{"compound": "Hf2ZnC", "space_group": "No. 194", "method": "PET-OMat-S (machine-learned potential)", "C44 [GPa]": 51.03, "Poisson's ratio (Hill)": 0.257, "speed of sound (longitudinal, polycrystalline) [km/s]": 4.434, "transverse elastic wave velocity in the polycrystal [km/s]": 2.535, "Debye characteristic temperature from elastic data [K]": 329.2}
{"compound": "TiPd2O6", "space_group": "No. 162", "method": "MACE-MPA-0+D3(BJ) (machine-learned potential)", "C44 [GPa]": 117.0, "Poisson's ratio (Hill)": 0.311, "speed of sound (longitudinal, polycrystalline) [km/s]": 7.080, "transverse elastic wave velocity in the polycrystal [km/s]": 3.708, "Debye characteristic temperature from elastic data [K]": 562.9}
{"compound": "MgIrNiGa", "space_group": "No. 216", "method": "DFT (r2SCAN)", "C44 [GPa]": 99.92, "Poisson's ratio (Hill)": 0.366}
{"compound": "MnCr2PbSe6", "space_group": "No. 146", "method": "MACE-MPA-0 (machine-learned potential)", "C44 [GPa]": 24.06, "Poisson's ratio (Hill)": 0.324, "speed of sound (longitudinal, polycrystalline) [km/s]": 3.638, "transverse elastic wave velocity in the polycrystal [km/s]": 1.856, "Debye characteristic temperature from elastic data [K]": 218.3}
{"compound": "Zn6IrPt", "space_group": "No. 123", "method": "SevenNet-l3i5 (machine-learned potential)", "C44 [GPa]": 33.80, "Poisson's ratio (Hill)": 0.412, "speed of sound (longitudinal, polycrystalline) [km/s]": 3.954, "transverse elastic wave velocity in the polycrystal [km/s]": 1.530, "Debye characteristic temperature from elastic data [K]": 212.6}
{"compound": "Al5N2P2Bi", "space_group": "No. 119", "method": "PET-OMat-S (machine-learned potential)", "C44 [GPa]": 9.15, "Poisson's ratio (Hill)": 0.387, "speed of sound (longitudinal, polycrystalline) [km/s]": 5.279, "transverse elastic wave velocity in the polycrystal [km/s]": 2.268, "Debye characteristic temperature from elastic data [K]": 292.4}
{"compound": "V2GaGe", "space_group": "No. 194", "method": "DFT (PBEsol)", "C44 [GPa]": 128.5, "Poisson's ratio (Hill)": 0.358}
{"compound": "Y2In2Ge2N", "space_group": "I4/mmm", "method": "PET-OMAD-S (machine-learned potential)", "C44 [GPa]": 27.84, "Poisson's ratio (Hill)": 0.284, "speed of sound (longitudinal, polycrystalline) [km/s]": 4.459, "transverse elastic wave velocity in the polycrystal [km/s]": 2.450, "Debye characteristic temperature from elastic data [K]": 295.7}
{"compound": "MoW6Al", "space_group": "No. 166", "method": "PET-OMat-S (machine-learned potential)", "C44 [GPa]": 93.64, "Poisson's ratio (Hill)": 0.321, "speed of sound (longitudinal, polycrystalline) [km/s]": 5.029, "transverse elastic wave velocity in the polycrystal [km/s]": 2.584, "Debye characteristic temperature from elastic data [K]": 342.4}
{"compound": "Zr4Fe2IrRh", "space_group": "No. 123", "method": "PET-OMat-S (machine-learned potential)", "C44 [GPa]": 43.22, "Poisson's ratio (Hill)": 0.363, "speed of sound (longitudinal, polycrystalline) [km/s]": 4.867, "transverse elastic wave velocity in the polycrystal [km/s]": 2.259, "Debye characteristic temperature from elastic data [K]": 293.3}
{"compound": "La2Rh3Ag", "space_group": "No. 166", "method": "PET-MAD-S 1.6 (machine-learned potential)", "C44 [GPa]": 14.61, "Poisson's ratio (Hill)": 0.403, "speed of sound (longitudinal, polycrystalline) [km/s]": 3.866, "transverse elastic wave velocity in the polycrystal [km/s]": 1.556, "Debye characteristic temperature from elastic data [K]": 194.8}
{"compound": "Mn4PtPd2Ni3", "space_group": "No. 99", "method": "MACE-MPA-0 (machine-learned potential)", "C44 [GPa]": 104.6, "Poisson's ratio (Hill)": 0.355, "speed of sound (longitudinal, polycrystalline) [km/s]": 4.911, "transverse elastic wave velocity in the polycrystal [km/s]": 2.330, "Debye characteristic temperature from elastic data [K]": 326.1}